Computed values

With HSE06, we obtain for Ir3PtSn8 [Pm-3m] (remark: doubtful) a density of electronic states g(E) within roughly 0.4 eV on either side of the Fermi level of 0.260 states/eV per atom.
With HSE06, we obtain for Pd2P4S11O [P2] a hole effective mass (harmonic mean over directions) of 1.008 mₑ.
With LDA, we obtain for Cd$_{2}$Sn$_{4}$Se$_{5}$Te [P3m1] (using the Pb$_{2}$Sn$_{4}$Se$_{5}$Te cell parameters) a density of electronic states g(E) within roughly 0.4 eV on either side of the Fermi level of 0.131 states/eV per atom.
With r2SCAN, we obtain for Fe2Co3Pt [P4mm] a formation enthalpy of -0.12 eV/atom.